When a (001)-oriented surface of Sc<sub>2</sub>Ge (P4/nmm) (14.8 Å film) is calculated with PET-MAD-S 1.6 (machine-learned potential), the surface energy per unit area is 1.06 J/m^2.
When Rh substituting for Ti in Ti3Ni4 (R-3) (1 in 12) is calculated with r²SCAN, the a-axis lattice constant is 11.17 Å, the unit-cell parameter c is 5.018 Å, the ⟨d⟩ from the doped site to its 10 NNs is 2.623 Å and the relative change in volume per atom is -1.010 %.
When a (100)-oriented film of CoZr<sub>2</sub>Sc (about 9 Å thick (on the ordered crystal's own axes), with Ir for the outermost Co) is calculated with LDA, the E<sub>vac</sub> − E<sub>F</sub> is 3.89 eV.
We ran r²SCAN on Te<sub>S</sub> in Nb<sub>2</sub>SC MAX phase (1 in 8) and found that its a-axis lattice constant is 3.343 Å, its unit-cell parameter c is 11.68 Å, its ⟨d⟩ from the doped site to its 6 NNs is 2.778 Å and its relative change in volume per atom is 2.433 %.
We ran r2SCAN+D3(BJ)+SOC on Bi substituting for Cd in AgCd2AlO4 (I-42m) (1 in 8) and found that its substitutional energy is 1.38 eV.
We ran rMS-RPBEl on the (110) surface of Ti2Fe (I4/mmm) (12.5 Å film) (remark: doubtful: it includes the strain energy of another functional's geometry) and found that its surface energy per unit area is 2.10 J/m^2.
We ran GGA-PBEsol on a (100)-oriented surface of SnPbO<sub>3</sub> (C2/m) (12.5 Å film) and found that its surface energy per unit area is 0.34 J/m^2.
We ran TM on a neutral Cu interstitial in CuGa5 (I4/mcm) (24-atom cell, Cu-rich) (remark: doubtful: it includes the strain energy of another functional's geometry) and found that its ΔE<sub>f</sub> is 0.41 eV.
We ran r²SCAN on the (001) surface of Ti2TaNb3 (P-1) (13.8 Å film) and found that its E<sub>vac</sub> − E<sub>F</sub> is 4.67 eV.
We ran r²SCAN on V<sub>In</sub> (q = 0) (site 3 of 5) in GaIn<sub>5</sub>P<sub>2</sub>Sb<sub>4</sub> (Cm) (24-atom cell) and found that its average outward displacement of the defect's nearest neighbors is -0.239 Å and its maximum displacement of a host atom from its unrelaxed position is 0.346 Å.
When OsLiF<sub>6</sub> (R-3) is calculated with HSE06, the ΔH<sub>f</sub> is -2.27 eV/atom.
We ran N12 on Si<sub>C</sub> (q = 0) in GeSiCSn (I2<sub>1</sub>2<sub>1</sub>2<sub>1</sub>) (32-atom cell, from the pure elements) and found that its ΔE<sub>f</sub> is -0.13 eV.
When BaIn2Te4 (P4/nbm) is calculated with HSE06, the ΔH<sub>f</sub> is -0.95 eV/atom.
We ran r²SCAN on Sb<sub>As</sub> in Sc<sub>5</sub>As<sub>4</sub>S (I4/m) (1 in 16) and found that its a-axis lattice constant is 8.612 Å, its unit-cell parameter c is 5.449 Å, its ⟨d⟩ from the doped site to its 6 NNs is 2.824 Å and its relative change in volume per atom is 1.246 %.
We ran HISS on V<sub>Co</sub> (q = 0) in Sn<sub>2</sub>Co<sub>2</sub>CuAg<sub>3</sub> (R-3m) (32-atom cell) and found that its near-Fermi-level density of states (DOS, window half-width ≈ 0.4 eV) is 0.214 states/eV per atom, its degree of spin polarisation around E<sub>F</sub> is -8.47 % and its largest atomic spin magnetic moment is 1.919 μB.
When the (100) surface of Ni2AgSn (Ama2) (4.4 Å film) is calculated with r2SCAN+SOC, the E<sub>vac</sub> − E<sub>F</sub> is 4.54 eV.
We ran r2SCAN+D3(BJ)-ATM on Si<sub>In</sub> (site 3 of 3) in In<sub>2</sub>Pt<sub>3</sub> (P6<sub>3</sub>/mmc) (1 in 16) and found that its near-Fermi-level density of states (DOS, window half-width ≈ 0.4 eV) is 0.214 states/eV per atom.
When Li<sub>Ag</sub> in AgLa<sub>5</sub>Mg<sub>4</sub> (P4/mmm) (1 in 4) is calculated with GGA-PBEsol, the substitutional energy is 0.71 eV.
We ran PET-OMat-S (machine-learned potential) on Ni9PbGe2 (P-3m1) and found that its bulk modulus B<sub>0</sub> is 171 GPa.
We ran mBEEF on CaAu2Al (Cmcm) and found that its near-Fermi-level density of states (DOS, window half-width ≈ 0.4 eV) is 0.352 states/eV per atom.
When RhRb<sub>3</sub>CsO<sub>4</sub> (Cm) is calculated with GGA-PBEsol, the ΔH<sub>f</sub> is -1.18 eV/atom.
When a (11-20)-oriented surface of Cs<sub>3</sub>F<sub>2</sub>Cl (P-3m1) (11.0 Å film) is calculated with HSE06, the calculated band gap is 5.13 eV.
When PtNb<sub>2</sub>Si<sub>2</sub> (P4/mbm) is calculated with vdW-DF2, the near-Fermi-level density of states (DOS, window half-width ≈ 0.4 eV) is 0.567 states/eV per atom.
We ran HISS on a (100)-oriented surface of Pd<sub>2</sub>GdSi (Pnma) (7.3 Å film) (remark: doubtful: it includes the strain energy of another functional's geometry) and found that its surface energy per unit area is 1.67 J/m^2.
We ran vdW-DF-cx on SnZn<sub>2</sub>Au<sub>8</sub> (C2/m) and found that its near-Fermi-level density of states (DOS, window half-width ≈ 0.4 eV) is 0.259 states/eV per atom.
We ran rVV10 on Sn<sub>Cu</sub> in CuC<sub>2</sub>N<sub>3</sub> (Cmcm) (1 in 6) and found that its substitutional energy is 1.22 eV.
We ran r2SCAN+D3(BJ) on VNb<sub>3</sub>S<sub>12</sub> (P1) (remark: doubtful: it includes the strain energy of another functional's geometry) and found that its formation energy referenced to the P-1 phases of NbS<sub>3</sub> and VS<sub>3</sub> is 0.623 meV/atom.
We ran AM05 on a (10-10)-oriented surface of NiCoAs (P-62m) (20.8 Å film) and found that its E<sub>vac</sub> − E<sub>F</sub> is 4.50 eV.
When V<sub>C</sub> (q = 0) (site 1 of 2) in C<sub>3</sub>N (Cmmm) (32-atom cell) is calculated with HSE06+D3(BJ) (remark: doubtful: the moment doesn't fit the electron count, so bands are partly filled on this k-mesh), the calculated occupied-unoccupied gap is 0.000 eV, the total spin magnetic moment of the cell is 1 μB and the largest atomic spin magnetic moment is 0.467 μB.
When a neutral Au-on-Pd antisite in Pd3AuP8 (R-3) (24-atom cell) is calculated with r²SCAN, the average outward displacement of the defect's nearest neighbors is 0.052 Å and the maximum displacement of a host atom from its unrelaxed position is 0.053 Å.
When the (001) surface of Ni3Al (Pmmn) (4.3 Å film) is calculated with HSEsol, the calculated band gap is 0.00 eV. In experiments on bulk Ni3Al (Cu3Au type, Pm-3m), the band gap is 0 eV (a metal, no gap).
When a (110)-oriented surface of GaPdZr<sub>2</sub> (P4/mmm) (4.3 Å film) is calculated with GGA-PBEsol, the surface energy per unit area is 1.70 J/m^2.